DFT results

We ran DFT (r2SCAN) on RbCrSe2 in P-3m1 and found that its lattice constant a is 3.844 Å, its unit-cell parameter c is 7.813 Å, its theoretical density is 4.906 g/cc, its mean nearest-neighbour (NN) spacing is 2.792 Å and its min. internuclear distance is 2.590 Å.
When a substitutional Ir impurity at the Co site in cobalt distannide (CoSn<sub>2</sub>) in No. 140 (1 in 8) is calculated with PET-OMat-S (machine-learned potential), the ΔE<sub>sub</sub> is -0.49 eV.
When HfNiGa (10-10) in No. 189 (5.9 Å film) is calculated with optB88-vdW, the workfunction is 4.23 eV.
We ran OFR2 on a neutral vacant Al site (site 2 of 4) in GaAl<sub>2</sub>N<sub>2</sub>P in No. 1 (24-atom cell) (remark: doubtful) and found that its total magnetic moment per cell is 0.500 μ_B and its maximum local spin moment is 0.209 μ_B.
When a substitutional Al impurity at the Zn site (site 2 of 4) in Hg<sub>2</sub>Zn<sub>4</sub>S<sub>3</sub>Se<sub>3</sub> in No. 1 (1 in 8) is calculated with hybrid DFT (HSE06), the calculated widest DOS gap near the Fermi level E<sub>F</sub> is 1.143 eV and the calculated gap between the highest occupied and lowest unoccupied levels is 0.000 eV.
When BaCaRh2Ge2 in P4mm is calculated with optB88-vdW, the DOS within ~0.4 eV of E<sub>F</sub> is 0.536 states/eV per atom.
When FeAl<sub>5</sub> in No. 11 is calculated with DFT (PBEsol), the DOS within ~0.4 eV of E<sub>F</sub> is 0.381 states/eV per atom.
When a substitutional La impurity at the Ba site in Ba<sub>2</sub>N<sub>2</sub>At in No. 2 (1 in 12) is calculated with PET-MAD-S 1.6 (machine-learned potential), the ΔE<sub>sub</sub> is -0.66 eV.
When a substitutional Al impurity at the Zn site (next to 2 Ga and 1 Zn) in Ba<sub>3</sub>Zn<sub>4</sub>Ga<sub>2</sub> in No. 12 (1 in 12) is calculated with DFT (PBEsol) (remark: doubtful: the cells may differ in a second way, such as a distortion that only some of them made, so their differences needn't come from the stated change), the lattice constant a is 12.41 Å, the b is 4.411 Å, the unit-cell parameter c is 9.092 Å, the average of the 3 shortest interatomic distances from the doping site is 2.546 Å and the change in cell volume per atom is 1.385 %.
We ran DFT (r2SCAN) on the (110) surface of Ir3Ni in P4/mmm (5.7 Å film) and found that its workfunction is 5.36 eV.
When Fe<sub>2</sub>Pt<sub>3</sub>Ni in No. 123 is calculated with PBEsol+DMFT, the largest screened d-shell local moment in the paramagnetic phase is 2.545 μ_B and the max. d-shell μ<sub>inst</sub> is 2.793 μ_B.
When a substitutional vanadium impurity at the W site (site 2 of 2) in Ta<sub>2</sub>W<sub>3</sub>C<sub>5</sub> in No. 8 (1 in 9) is calculated with WC (remark: doubtful: it includes the strain energy of another functional's geometry), the ΔE<sub>sub</sub> is 0.33 eV.
When Au<sub>7</sub>In<sub>3</sub> in No. 165 is calculated with PET-MAD-S 1.6 (machine-learned potential), the elastic constant C<sub>44</sub> is 9.82 GPa and the Poisson's ratio (Hill) is 0.425.
We ran r2SCAN+D3(BJ)+SOC on Mo<sub>2</sub>Ru<sub>4</sub>CuAl (11-20) in No. 166 (10.6 Å film) (remark: doubtful: it includes the strain energy of another functional's geometry) and found that its surface energy γ is 3.20 J/m2.
When Ir<sub>2</sub>Rh (001) in No. 71 (4.0 Å film) is calculated with hybrid DFT (HSE06) (remark: doubtful: it includes the strain energy of another functional's geometry), the surface energy γ is 3.30 J/m2.
When La substituting for Sr (next to 3 Au and 4 Cu) in Sr2AuCu in P21/m (1 in 16) is calculated with DFT (PBEsol), the ΔE<sub>sub</sub> is 0.05 eV.